[DFT-PBEsol] HfZrCN (R3m), substitutional W impurity at the Zr site, 1 of 7 replaced: substitutional energy = 2.77 eV
[DFT-PBEsol] Ca2BiNbO6 (calcium bismuth niobium oxide) (Amm2), substitutional Pb impurity at the Ca site, 1 of 8 replaced: substitutional energy = 3.99 eV
[MACE-MPA-0 (machine-learned potential)] TlSe-type InTe, substitutional Al impurity at the In site (4-fold site), 1 of 16 replaced: substitutional energy = -0.35 eV
[DFT (LDA)] ZrTaC2 (zirconium tantalum carbide) (P4/mmm), substitutional Mo impurity at the Ta site, -1.6% biaxial strain in the (001) plane, 1/8 doping (remark: doubtful: it includes the strain energy of another functional's geometry): substitutional energy = 1.60 eV
[DFT-r2SCAN] TiNbAlC (titanium niobium aluminum carbide) (P-6m2), substitutional Si impurity at the Al site (next to 6 Al and 6 Nb), 1 of 8 replaced: substitutional energy = 0.15 eV
[DFT-PBE] NaAlSi (sodium aluminum silicide) (Cmme), substitutional Cu impurity at the Si site, -1% biaxial strain in the (110) plane, 1/8 doping: substitutional energy = 0.67 eV
[DFT (LDA)] HfZrC (hafnium zirconium carbide) (Pmn21), substitutional Y impurity at the Hf site, 1 of 8 replaced: substitutional energy = 1.07 eV
[PBE+D3] In3GaSe3S (P3m1), substitutional Ge impurity at the In site (site 1 of 3), ε_biaxial = +3%, strain plane (0001) in the ordered-cell basis, doping level 1/12 (remark: doubtful: it includes the strain energy of another functional's geometry): substitutional energy = 1.28 eV
[DFT-PBE] LiBiF6 (lithium bismuth fluoride) (R-3), substitutional Hf impurity at the Bi site, 1 of 4 replaced: substitutional energy = -6.88 eV
[MACE-MPA-0 (machine-learned potential)] BaZnSbF (P4/nmm), substitutional Li impurity at the Zn site, 1 of 8 replaced: substitutional energy = -0.39 eV
[DFT-PBE] Ti4C3N (R-3m), O substituting for N, 1 in 4: substitutional energy = -1.88 eV
[DFT (LDA)] ordered Cs0.5K0.5F (P4/mmm), substitutional Tl impurity at the Cs site, 1 of 8 replaced (remark: doubtful: it includes the strain energy of another functional's geometry): substitutional energy = 2.20 eV
[DFT-PBEsol] ordered Cd0.5Zn0.5Te (P3m1), substitutional B impurity at the Zn site, +1.5% biaxial strain in the (0001) plane, 1/9 doping (remark: doubtful): substitutional energy = 3.43 eV
[r²SCAN+rVV10] GeBi2Se4 (R3m), substitutional Sb impurity at the Ge site, 1 of 4 replaced: substitutional energy = 0.16 eV
[PET-OMat-S (machine-learned potential)] Ga2InBAs4 (Pm), substitutional Ge impurity at the Ga site (site 1 of 2), 1 of 8 replaced: substitutional energy = 0.87 eV
[SevenNet-0 (machine-learned potential)] CsAg4Se3 (cesium silver selenide) (P4/mmm), substitutional Cl impurity at the Se site (4-fold site), 1 of 12 replaced: substitutional energy = -1.39 eV
[DFT-r2SCAN] InGaAlAs3 (indium gallium aluminum arsenide) (Cm), substitutional Pb impurity at the Ga site (site 2 of 2), 1 of 6 replaced: substitutional energy = 1.75 eV
[r²SCAN+D3(BJ)] WMo2SnTe8 (tungsten molybdenum tin telluride) (Pm), substitutional As impurity at the Te site (site 8 of 8), 1 of 16 replaced: substitutional energy = 0.52 eV
[DFT-PBE] AgCdVO4 (silver cadmium vanadium oxide) (Pnma), substitutional Cu impurity at the Ag site, 1 of 4 replaced: substitutional energy = 0.03 eV
[DFT-PBEsol] WC-type NbN (P-6m2), V substituting for Nb, 1 in 18: substitutional energy = 0.35 eV
[r²SCAN+D3(BJ)] CdMg3O4 (P-4m2), Ga substituting for Mg (site 2 of 2), 1 in 12 (remark: doubtful: it includes the strain energy of another functional's geometry): substitutional energy = 2.27 eV
[MACE-MPA-0 (machine-learned potential)] LaYAl2O6 (lanthanum yttrium aluminum oxide) (R32), substitutional Ti impurity at the Y site, 1 of 4 replaced: substitutional energy = 3.58 eV
[MACE-MPA-0 (machine-learned potential)] Si3Ge2Sn (P3m1), substitutional Sb impurity at the Sn site, 1 of 4 replaced: substitutional energy = 0.27 eV
[PBE+D3(BJ)] ordered In0.5Ga0.5S (P-6m2), substitutional Zn impurity at the Ga site, 1 of 8 replaced (remark: doubtful): substitutional energy = 0.70 eV
[PBE+D3(BJ)] Pt2S2SeTe (Pm), substitutional Br impurity at the Se site, 1 of 4 replaced: substitutional energy = 0.65 eV
[SevenNet-l3i5 (machine-learned potential)] LaCo2Ge2 (lanthanum cobalt germanide) (I4/mmm), substitutional Gd impurity at the La site, 1 of 5 replaced: substitutional energy = -0.05 eV
[SevenNet-l3i5 (machine-learned potential)] ordered Al0.25In0.75N (P-43m), substitutional Ge impurity at the Al site, 1 of 4 replaced: substitutional energy = 2.32 eV
[DFT-PBEsol] rock-salt SnP (Fm-3m), substitutional Si impurity at the P site, 1 of 16 replaced: substitutional energy = 0.67 eV
[DFT (LDA)] Ge2SbGaTe5 (P3m1), substitutional Cd impurity at the Ga site, 1 of 4 replaced (remark: doubtful: it includes the strain energy of another functional's geometry): substitutional energy = -0.01 eV
[revPBE+D3(BJ)] ordered SnS1.5Se0.5 (P3m1), substitutional As impurity at the Se site, 1 of 4 replaced: substitutional energy = 1.60 eV
[PBE+rVV10L] La-123 (Ba2LaCu3O7), substitutional N impurity at the O site (site 4 of 4), 1 of 14 replaced (remark: doubtful: it includes the strain energy of another functional's geometry): substitutional energy = 4.25 eV
[DFT-PBE] ordered PbSe0.2Te0.8 (Fmmm), substitutional Ag impurity at the Pb site (next to 4 Se and 2 Te), 1 of 15 replaced: substitutional energy = 1.48 eV